DFT results

Crystal	Space group	System	Theory	Remark	Result
MoNiP2	P63/mmc	electrons	HSE06+SOC	-	Seebeck coefficient at 300 K (doping 1e+19 per cm³) 0 μV/K; Seebeck coefficient at 300 K (doping 1e+20 per cm³) 0 μV/K; Seebeck coefficient at 300 K (doping 1e+21 per cm³) -2 μV/K
BaSb2B2O7	R32	at 300 K	r²SCAN	-	frequency below which heat is carried (90%) 168 cm-1
Ir1 Ni1	Pnma	193Ir Mössbauer spectroscopy	r²SCAN	-	quadrupole splitting (Ir) 0.44 mm/s; field gradient Vzz (Ir) 2.69 ×10²¹ V/m²; field gradient's asymmetry (Ir) 0.61
Co1 Fe1 Pd1 Pt1	I-4m2	-	r2SCAN+SOC	-	orbital moments (spins along a, Pd) 0.015 μB; orbital moments (spins along a, Pt) 0.104 μB
Ag2GaBO4	I-4	Ho on Ag's site, site 2a at 0 0 0, in equilibrium with the phases into which the crystal would decompose	r2SCAN with HSE06 band edges	further charges may be stable	formation energy with Fermi level at valence band top (charge +2) -0.46 eV
I-42d MgGeAs2(001) on Fd-3m Ge(100), fit 3	-	-	r2SCAN+rVV10	this method missed its lab check	conduction offset (film less substrate) 0.37 eV
Au2 Ir1 La6	P2₁/c	-	r²SCAN	-	quadrupole coupling size (Au) 188 MHz; highest NQR line (Au) 105 MHz
Ca2PtIrO6	C2/m	-	r²SCAN	-	hydrostatic bulk modulus 173 GPa